DFT results

Au<sub>6</sub>GaGe [P-1] was studied in r²SCAN, where its unscreened Drude plasma frequency ħω_p equals 6.14 eV, its lowest unscreened intraband plasma energy over electric-field directions equals 5.40 eV, its lowest volume plasmon energy E<sub>p</sub> equals 10.82 eV, its −ε<sub>1</sub>/ε<sub>2</sub> at 633 nm equals 1.0, its solar-weighted absorptance of an optically thick sample equals 24 % and its fraction of daylight transmitted by a 10-nm-thick film equals 22 %.
Within HSE06, La2GeSi2 [Cmcm] is found to have a computed bandgap of 0.0 eV.
Ca<sub>8</sub>Rh<sub>2</sub>Ga [Cm] was studied in r²SCAN, where its nearest-neighbour bond length d(Ca–Rh) equals 2.93 angstrom and its nearest-neighbour bond length d(Ca–Ga) equals 3.18 angstrom.
TlYTe<sub>2</sub> [R-3m] was studied in r²SCAN+rVV10, where its n(Tl 6s) per atom summed over filled states equals 1.9, its occupied Tl 6s band centre relative to the VBM equals -5.46 eV, its n(Tl 6p) per atom summed over filled states equals 1.0, its n(Y 4d) per atom summed over filled states equals 1.8, its n(Te 5s) per atom summed over filled states equals 1.7 and its occupied Te 5s band centre relative to the VBM equals -11.28 eV.
Mg<sub>4</sub>Ir<sub>2</sub>In<sub>5</sub> [P2/m] was studied in r²SCAN, where its computed energy gap including spin-orbit interaction equals 0.00 eV.
Within r²SCAN shifted to the HSE06 gap, BaPr2In2O7 [P42/mnm] is found to have a long-wavelength index of refraction of 2.01, an ε<sub>∞</sub> of 4.05, a refractive index at a wavelength of 589 nm of 2.06, a birefringence in the long-wavelength limit of 0.016, a birefringence value (Δn) at λ = 589 nm of 0.017 and an Abbe number V<sub>d</sub> of 34.
CsIF<sub>2</sub> [P6<sub>3</sub>/mmc] was studied in r²SCAN, where its ∂E<sub>g</sub>/∂p equals 21.8 meV/GPa, its computed ∂E<sub>g</sub>/∂(ln V) equals -0.28 eV, its computed V(∂E<sub>g</sub>^dir/∂V) equals -0.28 eV and its bulk modulus of elasticity equals 12.8 GPa.
Sc<sub>3</sub>Se<sub>2</sub>S<sub>2</sub> [C2/m] was studied in r²SCAN, where its modulus of rigidity equals 46.6 GPa, its Young's modulus of elasticity equals 113 GPa, its transverse contraction ratio equals 0.22, its density equals 3.98 g/cm³, its bulk modulus of elasticity equals 66.4 GPa and its Ranganathan–Ostoja-Starzewski anisotropy index equals 0.32.
NaMnPdO<sub>4</sub> [Imma] was studied in r²SCAN+U, where its average Bader volume of Na equals 8.5 Å3, its average Bader volume of Mn equals 8.4 Å3, its average Bader volume of Pd equals 11.6 Å3 and its average Bader volume of O equals 13.7 Å3.
AgNi(O<sub>2</sub>)<sub>2</sub> [P-1] was studied in r²SCAN+U, where its N(E<sub>F</sub>) equals 0.28 per eV per atom.
La<sub>2</sub>ZnAs<sub>4</sub> [I-4m2] was studied in r²SCAN, where its computed bandgap equals 0.0 eV.
HfMnPt<sub>6</sub> [P4/mmm] was studied in r²SCAN, where its Hf 5d projected DOS at the Fermi level (states/eV per Hf atom) equals 0.21, its Mn 3d projected DOS at the Fermi level (states/eV per Mn atom) equals 0.21 and its Pt 5d projected DOS at the Fermi level (states/eV per Pt atom) equals 0.74.